DFT results

| crystal | symmetry | system | functional | result |
|---|---|---|---|---|
| Ba₇Sr₄Ca | P3̄m1 | (101̄0)-oriented surface, 5.8 Å film | HSE03 | E_vac − EF 2.33 eV |
| TiNiAl₃ | Cmcm | - | GGA-PBEsol | volume per atom 14.3 Å³/atom |